compound & symmetry & functional & result \\
\hline
HfTiNi2Sn2 & Pm & DFT-r2SCAN & electron occupation of the 5d subshell per hafnium atom 3.1; occupied Hf 5d band center relative to the valence band maximum -2.22 eV; electron occupation of the 3d subshell per titanium atom 2.9; occupied Ti 3d band center relative to the valence band maximum -1.52 eV; electron occupation of the 3d subshell per nickel atom 8.8; occupied Ni 3d band center relative to the valence band maximum -2.17 eV \\
C$_{16}$H$_8$N$_4$O$_4$ & P-1, No. 2 & r2SCAN+rVV10 & E$_{form}$ -0.21 eV per atom \\
LaF$_3$ & P6$_3$/mmc, No. 194 & DFT-r2SCAN & effective mass of electrons 43.00 m_e \\
Sr2NiPt3Al4 & P-4m2 & DFT-r2SCAN & density of states at the Fermi level with spin-orbit coupling 0.48 per eV per atom \\